DFT results

Bi4SeS2Te3 (space group Pm) | HSE06+D3(BJ) (remark: doubtful: it includes the strain energy of another functional's geometry) | formation energy referenced to the R3m phases of Bi4Se3Te3 and Bi4S3Te3 1.399 meV/atom